Simulation summary

orthorhombic ytterbium dibromide (space group Pbcn, no. 60), (110) face, 10.1 Å film by LAK (remark: doubtful: it includes the strain energy of another functional's geometry) => surface energy σ 0.28 J/m^2
monoclinic Cd5SSeTe3 (space group Cm, no. 8), (010) face, 8.9 Å film by PET-OMat-S (machine-learned potential) => surface energy σ 0.20 J/m^2
orthorhombic Y2GeAs (space group Cmcm, no. 63), (001) face, 6.0 Å film by DFT-PBEsol => surface energy σ 1.40 J/m^2
monoclinic W3Mo2Ge2Si8 (space group C2/m, no. 12), (001) face, 11.4 Å film by DFT (LDA) (remark: doubtful: it includes the strain energy of another functional's geometry) => surface energy σ 2.64 J/m^2
orthorhombic Ag2AsS3 (space group Imm2, no. 44), (010) face, 5.7 Å film by r²SCAN+D3(BJ)-ATM (remark: doubtful: it includes the strain energy of another functional's geometry) => surface energy σ 0.37 J/m^2
wolframite-type MgMoO4 (space group P2/c), (110) surface, 3.6 Å film by DFT-PBEsol => surface energy σ 0.61 J/m^2
NdSeF (space group P4/nmm), (100) surface, 4.0 Å film by PET-OMat-S (machine-learned potential) => surface energy σ 0.38 J/m^2
trigonal In2Ga4As3Sb3 (space group P31m, no. 157), (10-10) face, 12.7 Å film by PET-OMat-S+D3(BJ) (machine-learned potential) => surface energy σ 0.61 J/m^2
PtAuCuIn (space group I-4m2), (100) surface, 9.9 Å film by DFT-PBEsol => surface energy σ 1.43 J/m^2
Co3Ni2Ag (space group P-6m2), (11-20) surface, 3.8 Å film by EAM (force field) => surface energy σ 1.79 J/m^2
SrMgLaIn (space group F-43m), (110) surface, 11.2 Å film by DFT-r2SCAN => surface energy σ 0.69 J/m^2
trigonal CrCdO6I (space group P312, no. 149), (11-20) face, 5.1 Å film by PET-OMat-S (machine-learned potential) (remark: not the ground state) => surface energy σ 0.68 J/m^2
RuNi (space group P3m1), (11-20) surface, 5.2 Å film by DFT-r2SCAN (remark: doubtful: it includes the strain energy of another functional's geometry) => surface energy σ 2.81 J/m^2
Co3Si (space group Cmcm), (110) surface, 14.2 Å film by DFT-PBEsol => surface energy σ 2.46 J/m^2
NiCu5 (space group Amm2), (010) surface, 3.8 Å film by DFT-PBEsol => surface energy σ 2.06 J/m^2
rhombohedral Ba2PtAl2 (space group R-3m, no. 166), (11-20) face, 4.3 Å film by DFT-HSE06 (remark: doubtful: it includes the strain energy of another functional's geometry) => surface energy σ 0.63 J/m^2